At the ωB97M-V//ωB97X-D3(BJ) level, the gas-phase unimolecular decomposition of the SeO2Cl2 cation to SeOCl2 + O⁺ (remark: not checked against measurements) shows a dissociation energy at 0 K of 4.48 eV.